Simulation summary

Q: What does DFT-HSE06 give for triclinic In2Ag2SeSTe2 (P1, triclinic)?
A: The volume per atom is 30.1 Å³ per atom.